Computed values

Within r2SCAN ΔSCF on r2SCAN+rVV10 geometries, a surface Hf atom (bonded to 6 O; 1.5 Å below the adsorbate-free surface's top heavy atom) beside reacted Zr(NMe2)4 (turned into C8H26N4Zr (with H2 from the slab, on O)) on hydroxylated monoclinic HfO2(001), with 7.6 bridging OH per nm² (coverage 0.95 per nm²) (remark: its lab check passed, but had no case like this; other products may be lower; less sure for a transition metal in a compound) is found to have a binding energy offset of the hafnium 4f7/2 photoemission peak from the substrate's own peak of -0.33 eV, an initial-state part of BE(Hf 4f7/2) − BE(substrate Hf 4f7/2) of -0.43 eV and a final-state (screening) contribution to the Hf 4f7/2 binding energy shift from the substrate line of 0.10 eV.